ordered GaAs₀.₅P₀.₅ [P4̄m2, tetragonal], SL with (m, n) = (2, 2) by PET-OMat-S+D3(BJ) (machine-learned potential) → elastic Debye temperature 360.7 K
TiTaWVC2 [Pm], 1 + 1 superlattice by PET-MAD-S 1.6 (machine-learned potential) → shear modulus (Hill average) 106.2 GPa, Young's modulus (Hill average) 277.1 GPa, highest zone-centre vibration of the computed cell 744.6 cm⁻¹, Poisson's ratio (Hill average) 0.305, longitudinal speed of sound in a polycrystal 5.903 km/s, transverse speed of sound in a polycrystal 3.128 km/s